Computed values

[r²SCAN+rVV10] 2-atom tungsten cluster adsorbed on the (2×1)-reconstructed Si(100) surface passivated by one OH and one H per dimer, with all OH aligned on one side of the row, energetically lowest form found, including reactive binding to the surface (remark: an atom lies within the surface; the lowest form lies wholly beneath the top layer; it reacts with the surface, and a lower structure may well be missing): shortest W-W distance within the cluster = 3.26 Å, shortest distance to a surface Si atom = 2.39 Å, net Hirshfeld spin moment on the cluster = 0.0 μB, adhesion energy against the free cluster frozen in this shape (positive if bound) = 9.50 eV